Simulation summary

| Formula | Symmetry | System | Theory | Remark | Result |
|---|---|---|---|---|---|
| La2Sc | R32 | (10-10)-oriented surface, slab thickness = 5.3 Å | BEEF-vdW | doubtful: it includes the strain energy of another functional's geometry | E_surf 0.9 J/m2 |
| KBaTa2O6 | Fm-3m | neutral K interstitial, 30-atom cell, μ_i = μ_i(pure element) | SG4 | doubtful: it includes the strain energy of another functional's geometry | E_f 5.8 eV |
| LaCoNiAs2 | Cmme | Ga incorporated on the As sublattice (4-fold site), 1 out of 12 | LDA | - | electronic density of states near the Fermi level (within about 0.4 eV) 0.698 states/eV per atom |
| cubic mercuric fluoride | - | (110)-oriented surface, slab thickness = 3.9 Å | PBEsol | - | E_vac − E_CBM 6.1 eV |
| Ti2VO6 | C222 | In incorporated on the vanadium sublattice, 1 out of 4 | r2SCAN | - | electronic density of states near the Fermi level (within about 0.4 eV) 0.250 states/eV per atom; spin polarization ratio near the Fermi energy 43.38 %; M_tot per cell 2 Bohr magnetons; maximum spin magnetic moment on a single atom 1.162 Bohr magnetons |
| Hf2NbSnS8 | P2/m | sheet, 2 layers | r2SCAN+D3(BJ) | - | electronic density of states near the Fermi level (within about 0.2 eV) 0.264 states/eV per atom |
| LiMgLa2Rh2Si4 | C222 | - | rev-vdW-DF2 | - | computed bandgap 0.0 eV |
| PtPd2Ag6 | C2/m | - | PBEsol | doubtful | electronic density of states near the Fermi level (within about 0.2 eV) 0.283 states/eV per atom |